DFT results

Formula, Space group, Functional, Result
orthorhombic NbOsB, Pmma, r2SCAN, formation enthalpy -0.57 eV atom⁻¹
rhombohedral Pb2LaClF6, R3m, r2SCANh, calculated bandgap 4.85 eV
rhombohedral ScU3O6(OH)6, R-3, r2SCAN+U, formation enthalpy -2.53 eV atom⁻¹
tetragonal InSn2Br5, I4/mcm, HSEsol, calculated smallest direct gap 2.89 eV; calculated energy gap including spin-orbit interaction 2.70 eV; calculated density 5.19 g/cm3; signed distance to the hull of all other phases (positive above) 6 meV atom⁻¹
tetragonal Cs2LiLaSb2, P-4m2, HSE06, calculated bandgap 1.99 eV
tetragonal Cu4ScO8, I-4, r2SCAN, calculated density 5.01 g/cm3; signed distance to the hull of all other phases (positive above) 187 meV atom⁻¹; atomisation energy per atom 4.29 eV atom⁻¹; total DOS at the Fermi energy 0.47 per eV per atom
triclinic K4Cu4Co3S8, P1, r2SCAN, maximum local moment m_max 2.35 μ_B; saturation magnetisation μ_0M_s 0.15 T; abs(P(EF)) 21 %; magnetic energy difference ΔE = E_other − EFM (lowest-energy other order) -24 meV per magnetic atom
triclinic Cr2VSiO6, P-1, r2SCAN+U, calculated density 4.57 g/cm3; signed distance to the hull of all other phases (positive above) 89 meV atom⁻¹